DFT results

Formula & Symmetry & Case & Method & Remark & Result \\
\hline
wurtzite ZnO & - & carbon-for-zinc substitution (CZn), net charge +2, off-centre C in the optimised geometry & DFT-HSE06 & rough, as an atom is too loosely held to be harmonic & C–O stretching force constant for the 3 nearest O atoms among the neighbors of C and of its initial site 30.2 eV/Å²; k$_{stretch}$(C–O) for the 4th closest O to C among those adjacent to it or to its initial site -1.5 eV/Å² \\
F⁻-induced Al–O bond scission in the Al$_2$O$_3$ model cluster AlF$_2$(H$_2$O)-OAl(OH)$_2$(H$_2$O) in water & - & 3 added explicit waters, c(etchant) = 1 mol/L, via initial addition of the new group to the metal & r2SCAN-D4/SMD//B3LYP-D4 & this method missed its lab check; the metal has fewer neighbors than in many solids, so may react far more easily than its film; the metal may hold too few waters; ωB97M-V's barriers on metals are below measured ones; forms with a further bridge, which can be much lower, were left out & ΔG‡ at 25 °C (maximum rise in G from the reactants or any prior minimum) 32.1 kJ/mol; log10 of the Eyring rate constant per bond (s⁻¹) at 25 °C and 1 M etchant 7.2 \\
3C-SiC (space group F-43m) doped with 1.8×10²¹ cm⁻³ Te occupying 3.7% of the C sites & - & non-SOC calculation, ordered array of neutral impurities, host at its undoped r2SCAN lattice constants & HSE06 on r2SCAN geometries & not checked against measurements; one dopant per cell can't show mixed charge states & free electrons per dopant 2 \\
Mo-site Zr in free-standing 2H-MoSe$_2$ single layer & - & - & r2SCAN+rVV10 & a lower bound, as the guest's own compounds aren't counted; not checked against measurements & neutral defect formation energy under Mo-rich conditions, with μ_Zr referenced to hcp Zr -0.76 eV; neutral defect formation energy under Se-rich conditions, with μ_Zr referenced to hcp Zr -2.80 eV \\
aqueous oxidation of the Si-H bond of SiH-H on an edge of a ten-atom cage cut from silicon and capped with H, as on a (100) face (a cluster model of silicon) by peracetic acid & - & extra explicit H2O: 3, etchant: 1 mol/L, reaction type: multistep oxidation & r2SCAN-D4/SMD//B3LYP-D4 & this method missed its lab check; the change with temperature is unreliable & log10 of the Eyring rate constant per bond (s⁻¹) at 80 °C and 1 M etchant -1.3 \\
c-Si & - & substitutional vanadium dopant, overall spin moment 1 μB when the defect charge is 0, 2 μB when it is -1 & DFT-r2SCAN & the spin is unsure; this method missed its lab check & trap level E$_t$ − E$_v$ (0/-) 0.10 eV; trap depth E$_c$ − E$_t$ (0/-) 0.68 eV \\
(Ti, C)-codoped Al$_{0.67}$Sc$_{0.33}$N in the layered hexagonal structure (buckling fixed at zero, 2.08% cation and 2.08% anion substitution, respectively) & - & 0 GPa, Al$_{31}$Sc$_{16}$TiCN$_{47}$ quasirandom supercell, single configuration & DFT (LDA) & not checked against measurements & unit-cell edge length a 3.413 Å; c 4.235 Å \\
HF$_2$⁻ attack on cluster-modeled low-k organosilicate (Si(CH$_3$)$_3$-OSiH$_3$) in water with Si-O bond rupture & - & associative attack at 1 molar etchant, with 3 more water molecules included explicitly & r2SCAN-D4/SMD//B3LYP-D4 & this method missed its lab check & free energy of the pre-reaction complex with respect to the isolated reactants at 25 °C 26.7 kJ/mol; relative Gibbs energy of TS1 (Si-F formation, 25 °C, separated reactants taken as zero) 85.2 kJ/mol; Gibbs free energy of the intermediate (adduct) relative to the separated reactants at 25 °C 79.8 kJ/mol; Gibbs free energy of the product complex relative to the separated reactants at 25 °C 24.1 kJ/mol \\
cubic Y2O3 & Ia-3 & vacancy of O next to a vacancy of O, charge +1, spin 1/2, about C2 symmetry, nucleus: O with 4 Y at 2.18 to 2.35 Å, 5.45 Å from the atom with the most spin, mean of 2 alike & PBEsol on HSE06 geometries & - & isotropic hyperfine interaction with the oxygen-17 nucleus -5.48 MHz; anisotropic ¹⁷O hyperfine coupling constant b (A∥ = a + 2b) -0.97 MHz; ¹⁷O quadrupole coupling constant -0.69 MHz; atomic spin population (Voronoi partitioning) 0.007 electrons \\
half-way point of a 1/3[1$\bar{1}$00] shear on the (0001) plane of a random hcp Ti$_{0.833}$Al$_{0.167}$ alloy & - & in the absence of segregation & PBEsol on r2SCAN geometries & not checked against measurements & GSFE 291 mJ/m² \\
the gas-phase reaction Al(iPr)3 → AlH(iPr)2 + propene & - & - & CCSD(T)//PBE0-D3(BJ) & not checked against measurements & heat of reaction at 298 K (ΔH, negative if exothermic) 97.2 kJ/mol \\
unsupported w-GaN(11$\bar{2}$0) film (P6_3mc, 10 cation layers) & - & under +2% biaxial strain, clean surfaces & r2SCAN+rVV10 & not checked against measurements & polar displacement at the film center normalized to the bulk value (along the bulk polar direction) 100 %; magnitude of the in-plane relative cation–anion displacement in the middle of the slab 0.663 Å; magnitude of the out-of-plane cation–anion polar displacement at the film center 0.000 Å \\
amorphous In-Ga-Zn oxide (In:Ga:Zn = 3:1:1) & - & O atom (bonded to 1 In, 1 Ga and 2 Zn at 1.90 to 2.16 Å), defect-free, quenched sample 1 & HSE06 on r2SCAN geometries & such values missed their lab check; a learned potential made the glass & C_Q(¹⁷O) 1.58 MHz \\
amorphous InGaZnO4 of low density (5.53 g/cm³) & - & O atom (neighbours Ga at 1.82 Å (which has 4 O), Zn at 1.99 Å (5 O), In at 2.09 Å (5 O); 2.48 Å from the defect) at an O vacancy holding one H (charge +1; as H on metal; the missing O was bonded to 1 In and 2 Ga; nearest metals Ga at 1.7 Å, In at 2.2 Å, Ga at 2.5 Å, Zn at 3.0 Å and Ga at 3.5 Å) & r2SCAN ΔSCF & not checked against measurements; a learned potential made the glass; without the cell's charged background, about 0.2 eV higher per unit of positive charge & XPS chemical shift ΔE$_b$ of the O 1s level relative to its mean in the defect-free film 0.27 eV \\
a-SiO$_2$ slab with 4.1 surface OH per nm² & - & reaction [C4H9O3P]H* + MoOCl4 → [C4H9O3P]MoOCl3* + HCl at a full inhibitor layer of butylphosphonic acid (bound by BuPO3H2 + OH* → PC4H10O3* + H2O; 3.4 per nm²), less one molecule per cell,, 1.45 nm² supercell & r2SCAN+rVV10 & not checked against measurements; from a constrained structure, not a true saddle; one patch of a glass that a learned potential made; the products lie above the transition state; the slab has a lower form & transition-state level, with the zero of energy at the separated reactants -0.04 eV \\
ordered Hf$_{0.5}$Zr$_{0.5}$O$_2$ & Cmmm & boron interstitial (B$_{\mathrm{i}}$) & DFT-HSE06 & a lower state may be missing; the carriers may be the host's own; a charge may not be stable; a further charge may be stable; this method missed its lab check & lowest thermodynamically stable charge state -5 e \\